First-principles data

[r²SCAN, quasi-harmonic to first order] ZrV(BO3)2 (R-3): mean linear thermal expansion coefficient at 300 K from r2SCAN = 4.3 ppm/K, mean αL (r²SCAN, 300–1000 K) = 5.5 ppm/K, mode-averaged Grüneisen parameter at 300 K calculated with the r²SCAN functional = 0.74, (∂P/∂T)_V at 300 K (r2SCAN) = 1.91 MPa/K
[r²SCAN] Pd₂MnSc (P4/mmm), (100) surface plane: E_surf = 1.40 J/m^2
[r²SCAN+rVV10] AgLa₃ (R3̄c), (011̄2) surface plane: E_surf = 0.90 J/m^2
[HSEsol] NbTa₂YLa₂O₁₂ (C2/c): ε_inf = 4.21, lowest zone-centre optical mode frequency = 82 cm⁻¹, highest zone-centre vibrational frequency including the LO shift = 849 cm⁻¹, static birefringence Δn(0) = 1.85, wavenumber of the lowest infrared-active vibration = 149 cm⁻¹
[PBEsol] Re₂Sr₂O₉ (P4/nmm): theoretical density = 5.92 g/cm^3, ΔE vs. competing phases = 12 meV/atom
[r²SCAN+rVV10, for one domain at 0 K] RaCdSiS4 (Ama2): absolute c-axis piezoelectric strain coefficient d33 = 1.1 pC/N
[r²SCAN+rVV10, from the Fermi surface] In₂LiS₄ (Fd3̄m): average unscreened plasma frequency = 1.57 eV
[r²SCAN] CuPdTe2 (P-3m1): minimum over directions of the r2SCAN phonon-limited resistivity ρ at 300 K = 17.62 uOhm cm, resistivity anisotropy ρ_max/ρ_min (r2SCAN) = 1.06, ρph(77 K) from Ziman's formula with r2SCAN = 3.85 uOhm cm, r2SCAN phonon-limited TCR at 300 K = 0.343 % per K, electron transport lifetime τtr at 300 K (Drude model, r2SCAN) = 6.2 fs, intraband plasma energy at the r2SCAN level = 6.54 eV